Simulation summary

When MgSc2SnN4 (I-42m) is calculated with HSE06, the calculated lowest direct band-gap energy E_dir is 3.697 eV.
We ran r2SCAN+rVV10 on ScAl2CNO (R-3m) (uniaxial strain ∥ [11-20]: -1.5%) and found that its calculated lowest direct band-gap energy E_dir is 0.688 eV.
We ran HSE06 on CsScO2 (P4/nmm) (at the lattice parameters of RbScO2) and found that its calculated lowest direct band-gap energy E_dir is 5.004 eV.
When K2CdSnS4 (I-4) is calculated with HSE06, the calculated lowest direct band-gap energy E_dir is 2.802 eV.
We ran HSE06 on Al3PAs2 (P3m1) and found that its calculated lowest direct band-gap energy E_dir is 2.514 eV and its hole conductivity effective mass (directional harmonic mean) is 0.362 m_0.
When zinc indium selenide (I-4) is calculated with r²SCAN, the calculated lowest direct band-gap energy E_dir is 1.499 eV. Experiment gives it a smallest direct gap of 1.82 eV (thiogallate, 300 K, optical).
When SnHfS2Se2 (P3m1) (on the lattice of SnPtS2Se2) is calculated with HSE06, the calculated lowest direct band-gap energy E_dir is 1.938 eV.
We ran BLYP+D3 on chlorine (Cmce) (pressurized to 4 GPa) and found that its calculated lowest direct band-gap energy E_dir is 1.839 eV.